First-principles data

| Compound | Symmetry | System | Functional | Result |
|---|---|---|---|---|
| Pa3Si | Pm-3m | (111) surface | PBE | surface energy 1.42 J m-2 |
| ThNI | P4/nmm | - | HSE06 | computed VBM–CBM gap 3.68 eV |